DFT results

Task: estimate the rev-vdW-DF2 result for the band of the Hf-Cl stretch of Cl bonded to Hf (the higher in wavenumber of 2 such; one mode per cell) at the reacting site after the step O-HfCl3* + MeOH → O-HfCl2(OMe)* + HCl (earlier: HfCl4 binds at O-H and loses Cl as HCl) on low-cristobalite SiO2(101) (single-silanol coverage: 4.9 nm⁻²) (cell area 1.6 nm²) (remark: the product may have lower forms).
Answer: average bond length for the stretching mode 2.348 Å

Q: What does rev-vdW-DF2 give for an ordered monolayer of the thiol C6H6S (R-SH → RS* + ½ H2, R = phenyl) on clean (100) facet of ZrN (3.82 molecules/nm², 2 per cell) (remark: this kind of calculation missed its lab check; such tilts were far too large)?
A: The average cant angle of the tails, measured from the surface normal is 49 degrees.

Q: What does RPBE on rescaled rev-vdW-DF2 geometries give for outward diffusion of H at the Si/Ti-terminated C54-TiSi2(131) surface (axis order a < b < c, 1.4 H·nm⁻², most stable subsurface site within the first 2.15 Å → most stable surface site) (remark: not checked against measurements)?
A: The ZPE-uncorrected overall barrier is 0.18 eV.

Q: What does HSE06 give for a Mn_Ga center in ordered Ga0.125Al0.875N (Cm) (alloy with ordered site occupancies) (remark: this method missed its lab check)?
A: The q_max (stable charge states) is 2 e and the minimum stable charge q_min is -1 e.

Task: estimate the HSE06 ΔSCF on r2SCAN+rVV10 geometries result for a Co atom (in C12H10Co2O6; bonded to 5 C and Co, and to O of the surface) of reacted dicobalt hexacarbonyl tert-butylacetylene (rearranged) on bare (-111) surface of monoclinic HfO2 (adsorbed at an areal density of 0.76/nm²) (remark: its lab check passed, but had no case like this; its calibration, in a metal, may not carry over; other products may be lower; less sure, as electrons probably drifted into a level that the hole pulls down; less sure for a transition metal in a compound).
Answer: Co 2p3/2 core-level binding energy (CLBE, from the surface's pre-adsorption vacuum level, aligned to one measured peak) 786.94 eV

Task: estimate the r2SCAN with half a core hole result for an O atom (neighbours Zn at 1.89 Å (which has 4 O), In at 2.04 Å (4 O), In at 2.20 Å (6 O)) in amorphous multicomponent oxide with In, Ga and Zn cations in a mole ratio of 2:3:1 (non-defective cell, melt-quench realization 3, spectrum broadened by 1 eV, photon energies calibrated using the experimental ZnO peak) (remark: such values missed their lab check; a learned potential made the glass).
Answer: oxygen K-edge XAS onset (0.25 Mb cross-section threshold) 530.44 eV, normalized first moment of the O K-edge XAS spectrum over 528–548 eV 538.58 eV, position of the 1st of 3 absorption peaks at the O K edge 532.4 eV, energy position of oxygen K-edge XANES peak 2 of 3 536.6 eV and photon energy at the 3rd of 3 O K-edge absorption maxima 542.2 eV

Q: What does HSE06-D3(BJ) on r2SCAN+rVV10 geometries give for a bilayer of boron phosphide on MoSSe (S-Mo-Se from the bottom) midway between AbA Bc and AbA Ca stacking (registry given bottom first, anions in caps, strained to a shared lattice constant a) (remark: not checked against measurements; sensitive to the layer spacing, which this method didn't relax)?
A: The ΔE w.r.t. AbA Bc stacking is 38.91 meV per unit cell.

Q: What does r2SCAN give for an O atom (bonded to 1 In, 1 Ga and 1 Zn; 2.89 Å from the defect) at an O vacancy holding two H (charge 0; as two H on metals; the missing O was bonded to 1 In, 1 Ga and 1 Zn; nearest metals Ga at 1.7 Å, Zn at 2.0 Å, In at 2.6 Å, Zn at 3.0 Å and In at 3.6 Å) in reduced-density amorphous InGaZnO4 (ρ = 5.24 g cm⁻³) (remark: not checked against measurements; a learned potential made the glass; includes a lasting rearrangement of the glass; with the core hole its sign may differ)?
A: The O 1s binding energy shift in the initial-state approximation, relative to the O mean in the pristine film is -0.13 eV and the initial-state O 1s core-level binding energy shift relative to the same atom in the defect-free structure is -0.04 eV.